DFT results

- PdRuV6 (space group Pm-3), neutral antisite Pd on the Ru sublattice (Pd(Ru)), calculated in a cell of 32 atoms: r2SCAN mean density of states in a window of roughly ±0.4 eV centred on E_F 0.972 states/eV per atom
- AsMnPd5 (space group P4/mmm), neutral interstitial Mn (Mn(i)), calculated in a cell of 28 atoms: LDA (VWN) mean density of states in a window of roughly ±0.4 eV centred on E_F 0.336 states/eV per atom, spin polarization near the Fermi level 25.89 %, M_tot per cell 23.17 μB, largest atomic spin magnetic moment 3.980 μB
- Mg2Au (space group Pnma), neutral Mg vacancy (site 2 of 2), 24-atom cell: HSE06 mean density of states in a window of roughly ±0.4 eV centred on E_F 0.294 states/eV per atom
- AlB2-type zirconium diboride (space group P6/mmm), substitutional S on the B site (S(B)), substitution level 1/16: r2SCAN mean density of states in a window of roughly ±0.4 eV centred on E_F 0.250 states/eV per atom
- Cu2ZnSnO4 (space group Pmm2): r²SCAN+D3(BJ)-ATM mean density of states in a window of roughly ±0.4 eV centred on E_F 0.133 states/eV per atom, spin polarization near the Fermi level 0.62 %, largest atomic spin magnetic moment 0.629 μB
- Ba4Pd3 (space group I-43d), substitutional Au on the Pd site (Au(Pd)), substitution level 1/12: HSE06 mean density of states in a window of roughly ±0.4 eV centred on E_F 0.501 states/eV per atom
- Mg4NiRh3 (space group R-3m), substitutional Zn on the Mg site (Zn(Mg)) (next to 3 Ni and 5 Rh), substitution level 1/16: rev-vdW-DF2 mean density of states in a window of roughly ±0.4 eV centred on E_F 0.675 states/eV per atom
- Bi2LaSn (space group P4/mmm), neutral interstitial Bi (Bi(i)), calculated in a cell of 32 atoms: PBEsol mean density of states in a window of roughly ±0.4 eV centred on E_F 0.515 states/eV per atom
- Sc2S (space group P63mc), neutral Sc vacancy (site 2 of 2), 24-atom cell: PBEsol mean density of states in a window of roughly ±0.4 eV centred on E_F 0.917 states/eV per atom
- Sc5Te2 (space group Cmcm): r2SCAN mean density of states in a window of roughly ±0.4 eV centred on E_F 0.965 states/eV per atom
- AlCr8HfTa2 (space group P3m1): LAK mean density of states in a window of roughly ±0.4 eV centred on E_F 0.669 states/eV per atom
- Hf4Co7Ge6 (space group Im-3m), W substituting for Co (6-fold site), 1 in 14: HSEsol mean density of states in a window of roughly ±0.4 eV centred on E_F 0.274 states/eV per atom
- Th3P4-type La3S4: vdW-DF2 (remark: doubtful: the average over energy may be far from the value at the Fermi level itself, and can even change the other way) mean density of states in a window of roughly ±0.4 eV centred on E_F 0.755 states/eV per atom
- Al2Ti (space group I4_1/amd), substitutional Mg on the Ti site (Mg(Ti)), Mg doping level: 25%: rVV10 mean density of states in a window of roughly ±0.4 eV centred on E_F 0.446 states/eV per atom
- AsPd14Zn (space group Amm2), substitutional Ag on the Pd site (Ag(Pd)) (site 1 of 7), substitution level 1/28: PBEsol mean density of states in a window of roughly ±0.4 eV centred on E_F 1.110 states/eV per atom
- HfNi4Al3 (space group R-3m), neutral Ni vacancy (next to 5 Al, 3 Hf and 6 Ni), 32-atom cell: PBEsol mean density of states in a window of roughly ±0.4 eV centred on E_F 0.514 states/eV per atom
- CFe3Ti (space group Pm-3m): rMS-RPBEl mean density of states in a window of roughly ±0.4 eV centred on E_F 0.539 states/eV per atom
- B4GaP5 (space group R3m), neutral interstitial Li (Li(i)), calculated in a cell of 30 atoms: HSE06 mean density of states in a window of roughly ±0.4 eV centred on E_F 0.125 states/eV per atom
- Fe4LiP4U (space group Cmmm), substitutional S on the P site (S(P)) (site 1 of 2), S doping level: 8.33%: r²SCAN+rVV10 mean density of states in a window of roughly ±0.4 eV centred on E_F 0.663 states/eV per atom
- CdF6Fr2K (space group I4/m), neutral F monovacancy (V(F)) (site 1 of 2), calculated in a cell of 30 atoms: HSE06 (remark: doubtful: a label or description may not fit the structure that was computed) mean density of states in a window of roughly ±0.4 eV centred on E_F 0.461 states/eV per atom
- CaY3 (space group P-6m2): PBEsol mean density of states in a window of roughly ±0.4 eV centred on E_F 1.646 states/eV per atom
- Rh7Ga (space group Fm-3m): PBEsol mean density of states in a window of roughly ±0.4 eV centred on E_F 1.034 states/eV per atom
- In3Cu2Co2Sb3 (space group P3m1): vdW-DF-cx mean density of states in a window of roughly ±0.4 eV centred on E_F 0.494 states/eV per atom
- Al4Au3SbSr2 (space group P-4m2), substitutional In on the Au site (In(Au)) (4-fold site), substitution level 1/12: LDA mean density of states in a window of roughly ±0.4 eV centred on E_F 0.400 states/eV per atom
- N2PSnTi4 (space group P-6m2), substitutional Nb on the Ti site (Nb(Ti)) (site 2 of 2), substitution level 1/16: LDA mean density of states in a window of roughly ±0.4 eV centred on E_F 0.532 states/eV per atom
- RhAuCuZn (space group F-43m): HSE06 mean density of states in a window of roughly ±0.4 eV centred on E_F 0.178 states/eV per atom
- RuV15 (space group Pm-3m), neutral vanadium monovacancy (v(V)) (site 2 of 4), calculated in a cell of 32 atoms: PBEsol mean density of states in a window of roughly ±0.4 eV centred on E_F 1.373 states/eV per atom
- Mg5Y3 (space group Cmmm): AM05 mean density of states in a window of roughly ±0.4 eV centred on E_F 0.849 states/eV per atom
- D03 Fe3Ge, substitutional Sb on the Ge site (Sb(Ge)), substitution level 1/8: r2SCAN mean density of states in a window of roughly ±0.4 eV centred on E_F 0.776 states/eV per atom, spin polarization near the Fermi level -50.65 %, M_tot per cell 57.64 μB, largest atomic spin magnetic moment 2.753 μB
- Co3FeIr4 (space group C2/m): HSE12s mean density of states in a window of roughly ±0.4 eV centred on E_F 0.526 states/eV per atom, spin polarization near the Fermi level -7.52 %, largest atomic spin magnetic moment 3.732 μB
- CaGe2P2 (space group R-3m), Sn substituting for Ge, 1 in 14: rev-vdW-DF2 mean density of states in a window of roughly ±0.4 eV centred on E_F 0.116 states/eV per atom
- V4Mo5 (space group C2/m): r²SCAN+rVV10 mean density of states in a window of roughly ±0.4 eV centred on E_F 0.667 states/eV per atom